DFT results

Formula; Symmetry; System; expt.; Functional; Remark; Result
rhombohedral B7P2As3Sb2; No. 160; germanium atom occupying a phosphorus lattice site (Ge_P) (site 1 of 2), 1 in 6; -; GGA-PBEsol; doubtful; substitution energy E_sub 1.23 eV
tetragonal V5S4; No. 87; sodium atom occupying a vanadium lattice site (Na_V) (7-fold site), 1 in 15; -; PET-MAD-S 1.6 (machine-learned potential); -; substitution energy E_sub 1.10 eV
orthorhombic thallium lead iodide; No. 63; antimony atom occupying a lead lattice site (Sb_Pb), 1 in 6; undoped TlPbI3 (Cmcm): band gap 2.3 eV (indirect); GGA-PBEsol; -; "calculated largest energy gap near the Fermi level 1.569 eV; calculated energy gap between occupied and unoccupied states 0.000 eV"
orthorhombic CsKZnSn; No. 40; neutral cesium monovacancy (V_Cs), 32-atom cell, from the pure elements; -; DFT-LDA; doubtful: it includes the strain energy of another functional's geometry; formation energy E_f 1.19 eV
orthorhombic MnFe3Pt4Ni8; No. 25; -; -; GGA-PBEsol; -; enthalpy of formation -0.14 eV/atom
(11-20)-oriented hexagonal Ta4GaGeC2 surface; No. 187; 4.7 Å film; -; HSE06 hybrid DFT; -; calculated energy band gap 0.00 eV
tetragonal Ti3FeIr2; No. 123; -; -; HSE06 hybrid DFT; -; density of states within about 0.4 eV of the Fermi energy 0.366 states/eV per atom
tetragonal dizirconium silicide; No. 140; aluminum atom occupying a zirconium lattice site (Al_Zr), 1 in 16; -; r²SCAN+SOC; -; density of states within about 0.4 eV of the Fermi energy 0.565 states/eV per atom